Calculated properties

formula & symmetry & system & method & remark & E_vac − E_F [eV] & measured \\
\hline
NiIrSi2 & Pmn2_1, orthorhombic & (100)-oriented surface, d_slab = 3.4 Å & DFT (PBEsol) & - & 4.61 & - \\
MoCoSi & F-43m, cubic & (110)-oriented surface, d_slab = 7.8 Å & DFT (PBE) & - & 4.47 & - \\
TiRu2Cu & P4/mmm, tetragonal & (110)-oriented surface, d_slab = 8.7 Å & DFT (PBEsol) & - & 4.57 & - \\
Fe3Ga & - & (111) film, about 8 Å thick, with Ni for the outermost Fe & DFT (PBE) & - & 4.72 & - \\
CsCl-type iron rhodium & - & (110)-oriented surface, d_slab = 6.4 Å & DFT (PBEsol) & - & 4.93 & - \\
TiNbO4 & I-4m2 & (100) surface, 5.9 Å film & WC & - & 3.67 & - \\
BiSb3Te6 & - & P-for-Te substitution (site 1 of 6) in a sheet, substituted fraction x = 1/12 & DFT (PBE) & doubtful & 5.07 & - \\
Pt2Al3 & P-3m1 & (10-10) surface, 11.0 Å film & DFT (PBE) & - & 4.67 & - \\
PtCoAl & I4mm, tetragonal & (100)-oriented surface, d_slab = 5.5 Å & DFT (PBEsol) & - & 4.59 & - \\
6R-calcium disilicide & R-3m, rhombohedral & (11-20)-oriented surface, d_slab = 5.8 Å & r2SCAN+rVV10 & - & 3.74 & - \\
BaRu2P2 & I4/mmm, tetragonal & (101)-oriented surface, d_slab = 11.4 Å & DFT (PBEsol) & - & 4.31 & - \\
CeRu2Si2 & I4/mmm, tetragonal & (100)-oriented surface, d_slab = 4.2 Å & DFT (PBEsol) & - & 4.47 & - \\
FeB-type titanium monosilicide & - & (001)-oriented surface, d_slab = 10.0 Å & DFT (r2SCAN) & - & 4.12 & - \\
TiSi2-type titanium digermanide & - & (100)-oriented surface, d_slab = 5.0 Å & MS2 & - & 4.00 & - \\
CdSn3O4 & - & Al-for-Sn substitution (site 1 of 2) in a sheet, doped with 8.33% aluminum & DFT (PBEsol) & doubtful & 3.73 & - \\
Ti & P6/mmm & (10-10) surface, 6.6 Å film & DFT (PBE) & - & 3.58 & Ti (P63/mmc): work function = 4.1 eV (photoelectric) \\